In5P2Sb3 (Cm), Sn substituting for In (site 3 of 5), 1 in 15 | optPBE-vdW (remark: doubtful) | net spin magnetisation per cell 0.106 μ_B | largest atomic spin magnetic moment 0.014 μ_B
Cd5HgS2Se4 (P3), Au(Cd) defect (next to 1 S and 3 Se), sublattice concentration 1/15 | LDA (remark: doubtful) | net spin magnetisation per cell 0.500 μ_B | largest atomic spin magnetic moment 0.092 μ_B